Calculated properties

| formula | space group | case | functional | remark | result |
|---|---|---|---|---|---|
| ordered Cd$_{0.125}$Mg$_{0.875}$S$_{0.75}$Se$_{0.25}$ | P3m1 | - | PBEsol+D3(BJ) | - | mean electron effective mass 0.25 m_e |
| LiS | F-43m | - | PET-OMat-S (machine-learned potential) | - | formation energy -0.4 eV/atom |
| Ga$_{4}$Au$_{3}$PdBa$_{2}$ | P$\bar{4}$m2 | - | r²SCAN | - | elastic constant C33 90.34 GPa; elastic constant C44 22.03 GPa; Poisson's ratio (Hill average) 0.359; longitudinal speed of sound in a polycrystal 3.252 km/s; transverse speed of sound in a polycrystal 1.525 km/s; elastic Debye temperature 181.2 K |
| Mn$_{6}$Hf$_{2}$B | Fm$\bar{3}$m | - | PET-OMat-S (machine-learned potential) | without LO-TO splitting | highest zone-center phonon frequency 579 cm-1 |
| SiGe | P-6m2 | +1.5% biaxial strain in the (10-10) plane, other dimensions held | PBEsol | - | lowest optical phonon at the zone centre (negative if imaginary) 61.58 cm⁻¹ |
| C$_{6}$H$_{5}$N$_{3}$OS | P2$_{1}$ | - | PET-MAD-S 1.6+D3(BJ) (machine-learned potential) | without LO-TO splitting | highest zone-center phonon frequency 3197 cm-1 |
| TiAgCu2 | Pmm2 | - | SevenNet-0 (machine-learned potential) | without LO-TO splitting | highest zone-center phonon frequency 238 cm-1 |
| Ni3Li | Pmm2 | - | HSEsol | - | theoretical band gap 0.0 eV |
| V$_{6}$PdPtSi$_{4}$ | Pm | -2% uniaxial strain parallel to [010] | r²SCAN | - | longest distance from Pd to its first shell of neighbours 2.968 Å; mean transverse strain 1.032 % |
| L12 Pd3Sn | Pm-3m | - | PBEsol | - | bulk modulus 179 GPa |
| AlAu$_{4}$Mg$_{3}$ | I4/mmm | - | SG4 | - | density of states within about 0.2 eV of the Fermi level 0.249 states/eV per atom |
| CH$_{3}$N$_{3}$O$_{2}$Se | P$\bar{1}$ | - | rVV10 | - | mean electron effective mass 2.67 m_e |